Calculated properties

[HSE12s] Ti2AgAl3 (space group P3m1), (11-20)-oriented surface, film 4.4 angstroms in thickness (remark: doubtful: it includes the strain energy of another functional's geometry): surface energy = 1.5 J/m²
[DFT (r2SCAN)] Sc2Co3Si (space group P63/mmc), Ge_Si defect, 1 in every 6 substituted: lattice constant a = 4.985 Å, lattice constant c = 7.448 Å, mean distance from the doped site to its 6 nearest neighbours = 2.417 Å, change in volume per atom = 0.546 %
[r2SCAN+rVV10] CuC4NH3I (space group P-1), Au_Cu defect, 1 in every 4 substituted (remark: doubtful: it includes the strain energy of another functional's geometry): substitution energy = 0.8 eV
[DFT (r2SCAN)] Fe4Pt5Ni (space group P4/mmm), Mn_Pt defect (site 3 of 3), 10% Mn substitution: lattice constant a = 2.708 Å, lattice constant c = 18.72 Å, mean distance from the doped site to its 12 nearest neighbours = 2.714 Å, change in volume per atom = -0.119 %